First-principles data

According to r2SCAN, Pt replacing Al in Al₃GaP₄ (space group No. 215) (an ordered alloy) (remark: this charge state isn't settled) has a distance from the Pt atom to its nearest neighbour, P (charge +1) of 2.33 Å, a displacement of the Pt atom from the lattice site (charge +1) of 0.08 Å, a distance from the Pt atom to its nearest neighbour, P (charge 0) of 2.33 Å, a displacement of the Pt atom from the lattice site (charge 0) of 0.15 Å, a distance from the Pt atom to its nearest neighbour, P (charge -1) of 2.35 Å and a displacement of the Pt atom from the lattice site (charge -1) of 0.12 Å.
At the r2SCAN level, Pt on In's site in InAl3P4 (space group P-43m) (an ordered alloy) shows a distance from the Pt atom to its nearest neighbour, P (charge +2) of 2.34 Å, a displacement of the Pt atom from the lattice site (charge +2) of 0.04 Å, a distance from the Pt atom to its nearest neighbour, P (charge -2) of 2.37 Å and a displacement of the Pt atom from the lattice site (charge -2) of 0.01 Å.